DFT results

When one added water molecule (whole or as two hydroxyls) in amorphous Ga-Zn oxide (Ga:Zn = 1:1) (Fermi level at the conduction band minimum, against water vapour) is calculated with HSE06 (relaxed in HSE06) (remark: a learned potential made the glass; not checked against measurements, and a related check on crystals missed; without dispersion), the formation-energy standard deviation over sites beside voids, charge 0, dissociated as 2 OH is 0.44 eV and the site-to-site scatter (1σ) of the formation energy next to voids, q = 0, molecular is 0.21 eV.
When one incorporated water molecule, molecular or as an OH pair, in amorphous In-Ga-O with atomic ratio In:Ga = 2:1 (Fermi energy at the CB minimum, versus gaseous H2O) is calculated with HSE06 (relaxed in HSE06) (remark: a learned potential made the glass; not checked against measurements, and a related check on crystals missed; without dispersion), the formation-energy standard deviation over sites beside voids, charge 0, dissociated as 2 OH is 0.39 eV.
When an interstitial O2 molecule in amorphous In-Ga-Zn oxide (In:Ga:Zn = 1:1:2) (Fermi level at the conduction band minimum, against O2 gas) is calculated with HSE06 (relaxed in HSE06) (remark: a learned potential made the glass; not checked against measurements, and a related check on crystals missed; without dispersion), the site-to-site spread (1σ) in formation energy next to voids for charge state -1 is 0.49 eV.